Computed values

* dangling bond on an In atom bonded to two P and one O, close to the interface of In-terminated InP(001) with Al2O3, 0.4 Å inside InP from interface 1, the cation-terminated top InP (001) surface capped by Al2O3: r2SCAN (remark: one site in one model; includes a wider rearrangement of the stack; the same calculation in HSE06 failed its lab check on Si and SiC) +1/0 CTL relative to the InP VBM 0.99 eV